Relaxed structures from a DFT study of the ligand transfer F* + Ga(NMe2)3 → NMe2* + GaF(NMe2)2, which hands NMe2 to the added Al atom (originally bonded to 5 F) on α-AlF3(01-12) with one added AlF3 unit

They can include metastable forms and reference structures, such as a clean host or a free molecule. Learned potentials proposed many of the starting structures, and made any amorphous part.

A slab (Al49C6F147GaH18N3), relaxed in r2SCAN+rVV10 with the first 56 atoms held:
224
Lattice="13.872 0 0 0.5614 13.8607 0 0 0 30" pbc="T T F"
F 6.68 0.451 6
F 13.616 0.451 6.001
F 3.353 3.916 6
F 10.285 3.914 6.001
F 6.958 7.379 6.001
F 13.898 7.383 6
F 3.633 10.847 6
F 10.57 10.849 6
F 1.965 0.369 7.363
F 8.901 0.369 7.363
F 3.991 1.794 7.396
F 10.927 1.794 7.397
F 5.574 3.834 7.363
F 12.509 3.834 7.362
F 0.663 5.26 7.395
F 7.6 5.259 7.396
F 2.246 7.3 7.363
F 9.181 7.299 7.362
F 4.272 8.725 7.396
F 11.207 8.725 7.395
F 5.854 10.765 7.363
F 12.791 10.765 7.363
F 0.944 12.19 7.396
F 7.88 12.19 7.396
Al 0.153 0.141 7.579
Al 7.089 0.141 7.579
Al 3.762 3.606 7.579
Al 10.697 3.606 7.58
Al 0.434 7.072 7.579
Al 7.37 7.071 7.579
Al 4.042 10.536 7.579
Al 10.978 10.537 7.579
Al 3.605 0.18 7.966
Al 10.541 0.18 7.967
Al 0.277 3.646 7.966
Al 7.214 3.645 7.967
Al 3.886 7.111 7.966
Al 10.822 7.111 7.965
Al 0.559 10.576 7.966
Al 7.494 10.576 7.966
F 6.93 1.913 8.076
F 13.866 1.913 8.076
F 2.002 3.298 8.083
F 8.938 3.297 8.086
F 3.603 5.378 8.076
F 10.539 5.378 8.075
F 5.611 6.763 8.085
F 12.546 6.763 8.082
F 7.211 8.843 8.075
F 14.147 8.843 8.077
F 2.283 10.227 8.084
F 9.219 10.228 8.083
F 3.883 12.308 8.076
F 10.819 12.308 8.077
F 5.891 13.693 8.084
F 12.827 13.693 8.084
F 4.104 3.346 9.438
F 11.039 3.353 9.428
F 0.812 6.848 9.406
F 7.744 6.797 9.422
F 11.359 10.273 9.424
F 8.044 13.733 9.426
F 4.381 10.283 9.489
F 1.074 13.783 9.458
F 3.285 0.601 9.599
F 10.25 0.607 9.623
F 13.855 4.022 9.603
F 6.947 4.064 9.623
F 3.559 7.522 9.614
F 10.493 7.54 9.611
F 7.176 11.002 9.61
F 14.156 10.954 9.634
F 5.479 0.582 10.838
F 12.399 0.624 10.934
F 7.647 2.007 10.913
F 4.268 5.466 10.88
F 11.194 5.496 10.897
F 5.723 7.515 10.863
F 12.649 7.593 10.882
F 7.885 8.933 10.876
F 9.345 10.998 10.869
F 4.56 12.371 10.92
F 11.507 12.418 10.89
F 2.114 4.059 11.017
F 9.07 4.091 10.972
F 0.952 8.94 10.976
F 2.418 10.989 11.029
F 0.674 2.028 11.08
Al 0.532 7.22 11.128
Al 7.465 7.197 11.135
Al 11.098 10.683 11.137
Al 0.275 0.257 11.218
Al 7.223 0.267 11.15
Al 3.897 3.721 11.18
Al 10.808 3.745 11.156
Al 3.751 0.252 11.289
Al 0.369 3.782 11.33
Al 4.005 7.19 11.345
Al 10.937 7.231 11.342
Al 4.166 10.648 11.294
Al 7.63 10.665 11.324
Al 10.688 0.289 11.368
Al 7.353 3.734 11.375
F 13.934 5.547 11.428
Al 0.694 10.671 11.4
F 12.504 3.384 11.526
F 3.5 2.008 11.597
F 10.401 2.051 11.637
F 5.629 3.357 11.555
F 7.08 5.502 11.623
F 2.244 6.848 11.599
F 9.183 6.891 11.614
F 3.757 8.932 11.637
F 10.675 8.992 11.615
F 5.91 10.311 11.63
F 12.8 10.338 11.626
F 7.393 12.422 11.623
F 14.281 12.409 11.587
F 2.569 13.779 11.582
F 9.502 13.793 11.614
F 6.931 0.706 12.898
F 3.788 4.162 12.899
F 10.67 4.21 12.942
F 14.069 7.499 12.919
F 7.128 7.655 12.884
F 10.782 11.163 12.879
F 13.858 0.511 12.969
F 8.045 10.359 13.05
F 4.784 13.8 12.954
F 11.065 0.019 13.097
F 7.7 3.501 13.116
F 0.417 3.928 13.088
F 4.418 6.966 13.067
F 11.305 6.965 13.065
F 1.022 10.423 13.14
F 3.983 10.973 13.084
F 2.166 0.709 14.196
F 4.347 2.07 14.255
F 2.32 7.542 14.296
F 9.057 0.631 14.425
F 11.216 2.178 14.436
F 9.259 7.596 14.381
F 11.464 9.098 14.389
F 8.155 12.498 14.428
F 2.209 3.366 14.495
F 7.84 5.602 14.497
Al 7.512 7.322 14.532
Al 11.199 10.837 14.521
F 6.058 11.028 14.51
F 12.93 11.06 14.483
Al 7.319 0.396 14.574
Al 3.969 3.777 14.65
Al 10.902 3.898 14.628
F 5.716 4.092 14.606
Al 0.604 7.336 14.592
F 1.259 12.536 14.616
Al 0.43 0.423 14.715
Al 3.896 0.383 14.657
F 13.881 2.155 14.679
F 4.514 9.004 14.693
Al 7.792 10.743 14.816
Al 10.833 0.415 14.926
Al 0.525 3.821 14.874
Al 4.058 7.244 14.885
Al 11.017 7.37 14.88
F 5.642 0.066 15.017
Al 7.465 3.848 14.98
F 3.692 5.472 14.952
F 0.881 5.601 14.987
Al 0.823 10.797 14.98
Al 4.32 10.789 14.983
F 4.054 12.571 15.012
F 7.156 2.053 15.129
F 9.277 3.535 15.125
F 12.615 4.165 15.096
F 10.672 5.582 15.107
F 12.808 7.036 15.098
F 9.566 10.465 15.084
F 12.597 0.097 15.171
F 5.895 6.981 15.153
F 0.484 8.967 15.176
F 7.419 8.974 15.155
F 2.572 10.456 15.172
F 11.034 12.466 15.159
F 3.495 0.923 16.314
F 1.073 0.861 16.388
F 3.605 3.32 16.391
F 10.482 0.845 16.503
F 3.55 7.32 16.478
F 10.718 7.801 16.464
F 7.628 11.105 16.503
F 1.024 3.419 16.567
F 7.303 4.205 16.601
F 0.478 11.092 16.591
H 8.305 13.468 16.601
Al 2.298 2.137 16.93
N 4.649 10.916 16.988
H 5.156 8.859 17.198
H 3.725 12.818 17.345
H 7.341 1.181 17.379
H 2.603 11.441 17.403
C 7.32 0.094 17.506
H 3.452 9.229 17.453
C 4.466 9.582 17.623
C 3.611 11.783 17.644
N 6.535 13.499 17.775
Ga 6.294 11.658 17.857
H 5.247 1.53 18.345
H 7.021 8.845 18.34
H 8.635 13.716 18.275
F 2.35 2.046 18.56
C 5.332 0.512 18.748
H 4.645 9.645 18.698
H 3.722 11.719 18.733
H 4.323 0.171 18.98
H 8.46 9.342 19.231
C 7.36 9.355 19.243
N 6.836 10.703 19.319
H 5.884 0.593 19.696
H 7.035 8.752 20.102
C 7.362 11.42 20.465
H 8.462 11.469 20.463
H 6.98 12.441 20.493
H 7.061 10.93 21.401

A slab (Al49C6F147GaH18N3), relaxed in r2SCAN+rVV10 with the first 56 atoms held:
224
Lattice="13.872 0 0 0.5614 13.8607 0 0 0 30" pbc="T T F"
F 6.68 0.451 6
F 13.616 0.451 6.001
F 3.353 3.916 6
F 10.285 3.914 6.001
F 6.958 7.379 6.001
F 13.898 7.383 6
F 3.633 10.847 6
F 10.57 10.849 6
F 1.965 0.369 7.363
F 8.901 0.369 7.363
F 3.991 1.794 7.396
F 10.927 1.794 7.397
F 5.574 3.834 7.363
F 12.509 3.834 7.362
F 0.663 5.26 7.395
F 7.6 5.259 7.396
F 2.246 7.3 7.363
F 9.181 7.299 7.362
F 4.272 8.725 7.396
F 11.207 8.725 7.395
F 5.854 10.765 7.363
F 12.791 10.765 7.363
F 0.944 12.19 7.396
F 7.88 12.19 7.396
Al 0.153 0.141 7.579
Al 7.089 0.141 7.579
Al 3.762 3.606 7.579
Al 10.697 3.606 7.58
Al 0.434 7.072 7.579
Al 7.37 7.071 7.579
Al 4.042 10.536 7.579
Al 10.978 10.537 7.579
Al 3.605 0.18 7.966
Al 10.541 0.18 7.967
Al 0.277 3.646 7.966
Al 7.214 3.645 7.967
Al 3.886 7.111 7.966
Al 10.822 7.111 7.965
Al 0.559 10.576 7.966
Al 7.494 10.576 7.966
F 6.93 1.913 8.076
F 13.866 1.913 8.076
F 2.002 3.298 8.083
F 8.938 3.297 8.086
F 3.603 5.378 8.076
F 10.539 5.378 8.075
F 5.611 6.763 8.085
F 12.546 6.763 8.082
F 7.211 8.843 8.075
F 14.147 8.843 8.077
F 2.283 10.227 8.084
F 9.219 10.228 8.083
F 3.883 12.308 8.076
F 10.819 12.308 8.077
F 5.891 13.693 8.084
F 12.827 13.693 8.084
F 4.104 3.345 9.438
F 11.039 3.353 9.428
F 0.812 6.848 9.406
F 7.744 6.797 9.423
F 11.358 10.273 9.424
F 8.044 13.733 9.426
F 4.381 10.283 9.488
F 1.074 13.783 9.459
F 3.285 0.601 9.599
F 10.249 0.607 9.623
F 13.856 4.021 9.603
F 6.947 4.065 9.623
F 3.559 7.523 9.614
F 10.492 7.54 9.611
F 7.176 11.002 9.61
F 14.155 10.954 9.634
F 5.478 0.582 10.838
F 12.399 0.624 10.934
F 7.647 2.007 10.913
F 4.268 5.466 10.88
F 11.194 5.496 10.897
F 5.723 7.514 10.863
F 12.648 7.593 10.882
F 7.885 8.933 10.877
F 9.345 10.999 10.869
F 4.56 12.37 10.92
F 11.506 12.418 10.891
F 2.114 4.059 11.019
F 9.07 4.091 10.972
F 0.951 8.94 10.976
F 2.418 10.988 11.03
Al 7.222 0.267 11.149
F 0.674 2.028 11.081
Al 0.532 7.219 11.128
Al 7.465 7.197 11.136
Al 11.097 10.683 11.137
Al 0.275 0.257 11.219
Al 3.897 3.721 11.18
Al 10.807 3.745 11.155
Al 3.751 0.252 11.289
Al 0.368 3.782 11.33
Al 4.004 7.189 11.344
Al 10.937 7.231 11.342
Al 4.166 10.647 11.293
Al 7.63 10.665 11.323
Al 10.688 0.289 11.368
Al 7.353 3.734 11.375
F 13.934 5.547 11.428
Al 0.694 10.671 11.4
F 12.503 3.384 11.526
F 3.5 2.008 11.598
F 10.4 2.05 11.637
F 5.629 3.357 11.555
F 7.08 5.502 11.624
F 2.243 6.848 11.599
F 9.182 6.891 11.615
F 3.758 8.932 11.637
F 10.674 8.992 11.615
F 5.91 10.311 11.63
F 12.799 10.338 11.626
F 7.393 12.422 11.623
F 14.281 12.409 11.587
F 2.569 13.779 11.583
F 9.501 13.794 11.614
F 6.931 0.706 12.898
F 3.789 4.162 12.899
F 10.67 4.21 12.942
F 14.069 7.498 12.92
F 7.127 7.655 12.884
F 10.782 11.162 12.88
F 13.858 0.51 12.97
F 8.046 10.361 13.05
F 4.784 13.8 12.954
F 11.064 0.019 13.097
F 7.7 3.501 13.116
F 0.414 3.929 13.089
F 4.417 6.963 13.066
F 11.305 6.966 13.066
F 1.02 10.423 13.14
F 3.983 10.972 13.084
F 2.166 0.709 14.199
F 4.346 2.07 14.257
F 2.319 7.54 14.297
F 9.056 0.631 14.425
F 11.217 2.177 14.434
F 9.257 7.596 14.382
F 11.461 9.098 14.392
F 8.155 12.5 14.436
F 2.209 3.368 14.495
F 7.84 5.601 14.499
Al 7.512 7.322 14.532
Al 11.197 10.838 14.524
F 6.059 11.027 14.506
F 12.928 11.059 14.487
Al 7.318 0.398 14.572
Al 10.902 3.897 14.628
F 5.715 4.092 14.608
Al 0.603 7.335 14.592
F 1.259 12.535 14.617
Al 0.43 0.422 14.715
Al 3.896 0.382 14.658
F 13.881 2.155 14.68
Al 3.969 3.777 14.651
F 4.515 9.002 14.689
Al 7.79 10.744 14.815
Al 10.833 0.415 14.926
Al 0.524 3.821 14.875
Al 4.058 7.244 14.884
Al 11.015 7.369 14.88
F 5.642 0.066 15.016
Al 7.465 3.847 14.981
F 3.693 5.472 14.956
F 0.88 5.601 14.989
Al 0.822 10.795 14.98
Al 4.319 10.786 14.978
F 4.055 12.569 15.01
F 7.155 2.053 15.129
F 9.277 3.534 15.124
F 12.614 4.164 15.098
F 10.671 5.581 15.105
F 12.806 7.035 15.098
F 9.564 10.467 15.088
F 12.597 0.096 15.172
F 5.895 6.981 15.152
F 0.483 8.965 15.176
F 7.419 8.974 15.157
F 2.571 10.452 15.168
F 11.033 12.466 15.159
F 3.495 0.92 16.316
F 1.072 0.86 16.39
F 3.604 3.318 16.392
F 10.483 0.848 16.502
F 3.551 7.325 16.478
F 10.713 7.798 16.465
F 7.623 11.104 16.506
F 1.025 3.417 16.567
F 7.304 4.203 16.602
F 0.481 11.089 16.593
H 8.308 13.48 16.62
Al 2.298 2.135 16.931
N 4.654 10.91 16.975
H 5.236 8.874 17.229
H 3.702 12.799 17.328
H 7.323 1.195 17.385
H 2.606 11.402 17.422
C 7.31 0.108 17.518
H 3.512 9.187 17.453
C 4.51 9.58 17.625
C 3.613 11.764 17.639
Ga 6.31 11.661 17.849
N 6.523 13.505 17.774
H 7.62 9.048 18.147
H 8.614 13.737 18.298
H 5.262 1.519 18.427
F 2.351 2.044 18.561
H 4.672 9.666 18.702
H 3.743 11.715 18.727
C 5.331 0.483 18.784
H 4.315 0.147 18.995
C 7.377 9.317 19.177
N 6.959 10.697 19.265
H 6.618 8.607 19.545
H 5.882 0.511 19.737
H 8.285 9.157 19.773
C 6.697 11.115 20.625
H 6.424 12.171 20.662
H 5.884 10.541 21.1
H 7.591 10.983 21.25

A slab (Al49C6F147GaH18N3), relaxed in r2SCAN+rVV10 with the first 56 atoms held:
224
Lattice="13.872 0 0 0.5614 13.8607 0 0 0 30" pbc="T T F"
F 6.68 0.451 6
F 13.616 0.451 6.001
F 3.353 3.916 6
F 10.285 3.914 6.001
F 6.958 7.379 6.001
F 13.898 7.383 6
F 3.633 10.847 6
F 10.57 10.849 6
F 1.965 0.369 7.363
F 8.901 0.369 7.363
F 3.991 1.794 7.396
F 10.927 1.794 7.397
F 5.574 3.834 7.363
F 12.509 3.834 7.362
F 0.663 5.26 7.395
F 7.6 5.259 7.396
F 2.246 7.3 7.363
F 9.181 7.299 7.362
F 4.272 8.725 7.396
F 11.207 8.725 7.395
F 5.854 10.765 7.363
F 12.791 10.765 7.363
F 0.944 12.19 7.396
F 7.88 12.19 7.396
Al 0.153 0.141 7.579
Al 7.089 0.141 7.579
Al 3.762 3.606 7.579
Al 10.697 3.606 7.58
Al 0.434 7.072 7.579
Al 7.37 7.071 7.579
Al 4.042 10.536 7.579
Al 10.978 10.537 7.579
Al 3.605 0.18 7.966
Al 10.541 0.18 7.967
Al 0.277 3.646 7.966
Al 7.214 3.645 7.967
Al 3.886 7.111 7.966
Al 10.822 7.111 7.965
Al 0.559 10.576 7.966
Al 7.494 10.576 7.966
F 6.93 1.913 8.076
F 13.866 1.913 8.076
F 2.002 3.298 8.083
F 8.938 3.297 8.086
F 3.603 5.378 8.076
F 10.539 5.378 8.075
F 5.611 6.763 8.085
F 12.546 6.763 8.082
F 7.211 8.843 8.075
F 14.147 8.843 8.077
F 2.283 10.227 8.084
F 9.219 10.228 8.083
F 3.883 12.308 8.076
F 10.819 12.308 8.077
F 5.891 13.693 8.084
F 12.827 13.693 8.084
F 4.152 3.338 9.419
F 0.819 6.798 9.412
F 7.742 6.807 9.424
F 4.422 10.267 9.421
F 11.359 10.263 9.407
F 1.084 13.744 9.447
F 8.03 13.741 9.425
F 11.04 3.375 9.495
F 3.295 0.615 9.61
F 10.232 0.602 9.615
F 6.942 4.064 9.629
F 13.83 4.077 9.603
F 3.563 7.537 9.613
F 10.494 7.508 9.612
F 7.168 11.002 9.612
F 14.115 11 9.613
F 12.667 7.524 10.842
F 5.464 0.61 10.862
F 12.401 0.593 10.914
F 0.688 2.008 10.897
F 7.615 2.021 10.916
F 2.141 4.066 10.853
F 4.273 5.485 10.881
F 5.725 7.533 10.865
F 0.944 8.941 10.863
F 7.871 8.953 10.886
F 2.411 10.989 10.872
F 9.333 10.995 10.854
F 4.568 12.413 10.872
F 11.494 12.409 10.864
F 9.078 4.082 11.016
F 11.203 5.467 10.985
Al 7.213 0.282 11.144
Al 3.89 3.742 11.131
Al 0.542 7.207 11.121
Al 7.477 7.211 11.137
Al 4.159 10.675 11.133
Al 11.092 10.672 11.112
Al 0.279 0.271 11.195
Al 3.751 0.283 11.333
Al 10.68 0.276 11.344
Al 0.418 3.744 11.304
Al 10.826 3.729 11.303
Al 4.014 7.215 11.344
Al 10.95 7.207 11.335
Al 0.693 10.669 11.345
Al 7.625 10.683 11.347
Al 7.362 3.752 11.383
F 3.502 2.045 11.618
F 10.416 2.013 11.633
F 5.603 3.422 11.609
F 12.571 3.393 11.621
F 7.082 5.518 11.626
F 14.041 5.51 11.594
F 2.261 6.891 11.609
F 9.189 6.902 11.615
F 3.77 8.977 11.616
F 10.697 8.975 11.575
F 12.807 10.343 11.599
F 5.872 10.355 11.616
F 7.372 12.444 11.614
F 14.322 12.421 11.622
F 2.576 13.798 11.607
F 9.481 13.799 11.61
F 10.762 11.133 12.829
F 6.879 0.736 12.893
F 13.882 0.697 12.94
F 3.602 4.2 12.876
F 7.134 7.682 12.868
F 14.096 7.672 12.86
F 3.857 11.149 12.873
F 4.203 0.023 13.049
F 0.851 3.521 13.009
F 11.379 6.986 13.032
F 11.047 0.017 13.065
F 7.701 3.489 13.119
F 10.63 4.033 13.08
F 4.397 6.937 13.067
F 1.094 10.352 13.053
F 7.993 10.423 13.078
F 2.173 0.709 14.248
F 9.302 7.635 14.317
F 11.514 9.078 14.299
F 1.261 12.497 14.311
F 9.031 0.651 14.416
F 2.381 7.592 14.398
F 4.537 9.081 14.394
F 12.943 11.031 14.372
Al 7.289 0.431 14.543
F 4.278 2.162 14.529
Al 3.992 3.909 14.534
F 5.724 4.13 14.467
F 12.713 4.177 14.463
F 0.939 5.643 14.459
F 7.868 5.64 14.477
Al 0.635 7.389 14.509
Al 7.572 7.37 14.507
Al 4.249 10.816 14.521
Al 11.199 10.786 14.46
F 5.991 11.039 14.484
F 8.115 12.554 14.45
Al 0.431 0.37 14.661
F 11.218 2.097 14.674
Al 3.848 0.4 14.839
Al 0.572 3.872 14.76
Al 11.065 7.373 14.816
Al 10.807 0.339 14.883
Al 7.5 3.879 14.947
Al 4.145 7.347 14.899
Al 0.833 10.822 14.879
Al 7.778 10.792 14.928
F 0.207 2.138 15.024
F 2.338 3.583 15.015
Al 11.011 3.858 14.981
F 10.723 5.631 14.989
F 11.03 12.406 15.031
F 12.592 0.036 15.052
F 3.828 5.548 15.136
F 5.94 7.04 15.091
F 12.885 7.051 15.099
F 0.518 9.017 15.137
F 7.44 8.998 15.147
F 9.574 10.444 15.054
F 2.636 10.486 15.112
F 4.105 12.483 15.096
F 5.635 0.127 15.151
F 7.16 2.066 15.169
F 9.254 3.573 15.173
F 0.948 0.218 16.362
F 10.759 7.889 16.379
F 10.428 0.442 16.515
F 3.384 0.739 16.477
F 0.36 4.23 16.453
F 7.191 4.272 16.543
F 3.841 7.756 16.484
F 0.515 11.249 16.457
F 7.537 11.197 16.523
N 11.413 3.857 17.049
H 10.152 5.564 17.24
H 11.887 5.952 17.167
H 12.508 0.508 17.362
H 10.493 1.984 17.542
F 2.335 2.742 17.548
C 11.15 5.251 17.542
Al 1.809 1.151 17.635
H 9.413 3.387 17.631
C 10.427 3.027 17.818
Ga 13.212 3.505 17.918
H 1.62 5.255 18.201
C 12.9 0.614 18.366
N 13.897 1.714 18.438
H 11.191 5.282 18.629
H 13.934 13.532 18.655
F 2.308 0.083 18.794
H 10.61 3.136 18.894
H 12.062 0.801 19.042
N 13.652 4.818 19.136
C 1.129 5.352 19.168
H 1.106 6.417 19.434
C 0.361 1.892 19.888
H 1.771 4.849 19.91
H 1.135 2.649 20.007
H 0.727 0.943 20.28
H 12.028 4.463 20.439
C 13.015 4.932 20.428
H 13.353 2.194 20.46
H 12.878 5.987 20.702
H 13.604 4.466 21.236

A slab (Al49C2F146H6N), relaxed in r2SCAN+rVV10 with the first 56 atoms held:
204
Lattice="13.872 0 0 0.5614 13.8607 0 0 0 30" pbc="T T F"
F 6.68 0.451 6
F 13.616 0.451 6.001
F 3.353 3.916 6
F 10.285 3.914 6.001
F 6.958 7.379 6.001
F 13.898 7.383 6
F 3.633 10.847 6
F 10.57 10.849 6
F 1.965 0.369 7.363
F 8.901 0.369 7.363
F 3.991 1.794 7.396
F 10.927 1.794 7.397
F 5.574 3.834 7.363
F 12.509 3.834 7.362
F 0.663 5.26 7.395
F 7.6 5.259 7.396
F 2.246 7.3 7.363
F 9.181 7.299 7.362
F 4.272 8.725 7.396
F 11.207 8.725 7.395
F 5.854 10.765 7.363
F 12.791 10.765 7.363
F 0.944 12.19 7.396
F 7.88 12.19 7.396
Al 0.153 0.141 7.579
Al 7.089 0.141 7.579
Al 3.762 3.606 7.579
Al 10.697 3.606 7.58
Al 0.434 7.072 7.579
Al 7.37 7.071 7.579
Al 4.042 10.536 7.579
Al 10.978 10.537 7.579
Al 3.605 0.18 7.966
Al 10.541 0.18 7.967
Al 0.277 3.646 7.966
Al 7.214 3.645 7.967
Al 3.886 7.111 7.966
Al 10.822 7.111 7.965
Al 0.559 10.576 7.966
Al 7.494 10.576 7.966
F 6.93 1.913 8.076
F 13.866 1.913 8.076
F 2.002 3.298 8.083
F 8.938 3.297 8.086
F 3.603 5.378 8.076
F 10.539 5.378 8.075
F 5.611 6.763 8.085
F 12.546 6.763 8.082
F 7.211 8.843 8.075
F 14.147 8.843 8.077
F 2.283 10.227 8.084
F 9.219 10.228 8.083
F 3.883 12.308 8.076
F 10.819 12.308 8.077
F 5.891 13.693 8.084
F 12.827 13.693 8.084
F 11.081 3.339 9.42
F 0.811 6.807 9.424
F 7.75 6.808 9.422
F 4.418 10.263 9.421
F 11.356 10.272 9.425
F 1.091 13.733 9.422
F 8.03 13.731 9.422
F 4.12 3.355 9.457
F 3.281 0.611 9.605
F 10.233 0.602 9.617
F 6.906 4.069 9.614
F 13.855 4.072 9.617
F 3.575 7.521 9.62
F 10.51 7.536 9.614
F 7.181 10.997 9.615
F 14.118 11.001 9.616
F 4.552 12.402 10.849
F 5.458 0.586 10.876
F 12.396 0.6 10.891
F 0.671 2.015 10.881
F 7.616 2.008 10.876
F 2.137 4.061 10.943
F 9.074 4.068 10.863
F 4.276 5.475 10.933
F 11.214 5.484 10.881
F 5.737 7.528 10.875
F 12.673 7.534 10.879
F 0.945 8.949 10.883
F 7.884 8.948 10.885
F 2.408 10.995 10.883
F 9.346 10.995 10.88
F 11.497 12.412 10.885
Al 0.275 0.278 11.137
Al 7.214 0.274 11.14
Al 10.818 3.743 11.137
Al 0.552 7.208 11.142
Al 7.487 7.205 11.14
Al 4.161 10.667 11.136
Al 11.097 10.674 11.141
Al 3.891 3.734 11.217
Al 3.74 0.269 11.314
Al 7.362 3.742 11.346
Al 10.68 0.282 11.355
Al 0.416 3.748 11.357
Al 4.025 7.206 11.359
Al 10.96 7.212 11.351
Al 0.694 10.676 11.351
Al 7.633 10.674 11.351
F 3.498 2.013 11.624
F 10.428 2.044 11.613
F 5.622 3.395 11.607
F 12.533 3.418 11.598
F 7.106 5.507 11.611
F 14.03 5.513 11.614
F 2.267 6.893 11.616
F 9.207 6.889 11.611
F 3.771 8.977 11.611
F 10.71 8.976 11.615
F 5.877 10.354 11.614
F 12.814 10.354 11.615
F 7.383 12.436 11.612
F 14.317 12.44 11.616
F 2.552 13.804 11.602
F 9.491 13.809 11.613
F 6.909 0.722 12.878
F 13.871 0.745 12.881
F 10.526 4.207 12.877
F 7.183 7.676 12.874
F 14.114 7.677 12.88
F 3.858 11.149 12.88
F 10.789 11.14 12.88
F 7.801 3.475 13.046
F 3.634 4.139 12.963
F 4.667 13.776 13.031
F 11.069 0.008 13.074
F 0.754 3.47 13.077
F 11.35 6.944 13.07
F 4.423 6.97 13.072
F 1.084 10.402 13.072
F 8.022 10.414 13.074
F 4.26 2.052 14.287
F 5.774 4.109 14.317
F 9.061 0.641 14.437
F 11.203 2.141 14.409
F 0.928 5.614 14.431
F 7.899 5.621 14.401
F 2.394 7.584 14.413
F 9.335 7.587 14.419
F 4.555 9.083 14.42
F 11.481 9.08 14.413
F 12.942 11.033 14.431
F 6.005 11.055 14.413
F 1.223 12.539 14.386
F 8.168 12.544 14.435
Al 0.362 0.407 14.532
Al 7.323 0.422 14.538
F 2.13 0.606 14.544
Al 10.913 3.881 14.532
F 12.656 4.098 14.476
Al 0.657 7.352 14.528
Al 7.592 7.35 14.523
Al 4.27 10.81 14.526
Al 11.196 10.814 14.529
Al 4.052 3.83 14.7
Al 3.914 0.367 14.792
Al 10.819 0.4 14.919
Al 0.563 3.86 14.915
Al 7.486 3.876 14.881
Al 4.162 7.317 14.912
Al 11.096 7.333 14.912
Al 0.836 10.795 14.908
Al 7.772 10.796 14.917
F 2.324 3.51 15.035
F 5.672 0.061 15.052
F 12.616 0.069 15.096
F 0.235 2.044 15.139
F 7.168 2.077 15.07
F 9.29 3.555 15.101
F 10.779 5.536 15.122
F 3.843 5.552 15.097
F 5.972 7.023 15.103
F 12.898 7.035 15.1
F 0.53 9.002 15.141
F 7.458 9 15.124
F 2.643 10.507 15.097
F 9.57 10.488 15.107
F 11.068 12.459 15.134
F 4.147 12.474 15.17
F 4.446 3.375 16.403
F 10.559 0.818 16.505
F 3.731 0.889 16.482
F 0.314 4.249 16.516
F 7.193 4.287 16.466
F 10.812 7.749 16.496
F 3.872 7.766 16.488
F 0.571 11.249 16.486
F 7.458 11.206 16.497
F 6.135 1.383 17.476
Al 4.626 2.051 17.566
H 2.222 3.475 18.177
N 3.813 2.404 19.07
C 2.587 3.177 19.163
H 1.787 2.601 19.647
H 2.735 4.093 19.75
H 5.237 1.422 20.267
C 4.313 1.994 20.369
H 3.584 1.367 20.9
H 4.527 2.863 21.006
